Computed values

Calculations on Ni4Ge3P9 [R3, #146] with r²SCAN yield a root-mean-square Fermi velocity of 2.43 10⁵ m/s.
Calculations on diiron nitride [P63/mmc, #194] with r²SCAN yield a root-mean-square Fermi velocity of 2.63 10⁵ m/s and an excess of the majority spin's squared plasma frequency over the minority's of 0.0 eV².
Calculations on TaCoSi [Pnma, #62] with r²SCAN yield a root-mean-square Fermi velocity of 2.23 10⁵ m/s.
With r²SCAN, we obtain for ordered Ta0.5Nb0.5B2 [Cmcm, #63] a root-mean-square Fermi velocity of 8.67 10⁵ m/s.
Calculations on NiCuBe2 [Fm-3m, #225] with r²SCAN yield a root-mean-square Fermi velocity of 8.44 10⁵ m/s.
With r²SCAN, we obtain for MoCoP [Pnma] a root-mean-square Fermi velocity of 2.57 10⁵ m/s.
With r²SCAN, we obtain for NaIrO3 [Pm-3m] a root-mean-square Fermi velocity of 4.76 10⁵ m/s.
Calculations on Zr2TiSb [I-4, #82] with r²SCAN yield a root-mean-square Fermi velocity of 1.34 10⁵ m/s.